First-principles data

Within RPBE ΔSCF on r2SCAN+rVV10 geometries, a surface W atom (bonded to 10 W, and to Cl of the adsorbate; level with the adsorbate-free surface's top heavy atom; one of 6 alike) beside the adsorbed product of the step TiCl2* → TiCl* + Cl* (earlier: TiCl4 dissociates at its bond to Cl, then the fragment gives Cl to the face) on uncovered (110) face of tungsten (adsorption density 0.88 nm⁻²) (remark: its lab check passed, but had no case like this; the product may have lower forms) is found to have a binding energy of the W 4f7/2 photoemission line (zero at the Fermi level, calibrated using one measured line) of 31.26 eV and a binding energy offset of the tungsten 4f7/2 photoemission peak from the substrate's own peak of -0.13 eV.